Calculated properties

Crystal, Symmetry, System, Theory, Remark, σ_uniaxial (tensile > 0) [GPa]
intermetallic AuCu6, "R-3m, no. 166", -0.5% strain applied along the [0001] axis, GGA-PBEsol, doubtful, -1.022
SiGe7, "P3m1, no. 156", -3% strain applied along the [0001] axis, GGA-PBEsol, -, -4.324
Nb2ZrMoO8, Pmm2, +3% uniaxial strain along [010], GGA-PBEsol, -, 7.625
Ge3Si3N8, "R3, no. 146", -3.6% strain applied along the [0001] axis, GGA-PBEsol, -, -15.99
YNi2B2C, "I4/mmm, no. 139", -3% strain applied along the [001] axis, GGA-PBEsol, doubtful, -5.282
rhenium tungsten molybdenum oxide ReWMo2O12, "I4mm, no. 107", +1.2% strain applied along the [001] axis, GGA-PBEsol, -, 1.623
intermetallic LiLaBi2, "P4/nmm, no. 129", +1.5% strain applied along the [110] axis, GGA-PBEsol, -, 0.880
intermetallic AuCuCd2Pb2, "F222, no. 22", -3% strain applied along the [001] axis, GGA-PBE, doubtful, -1.305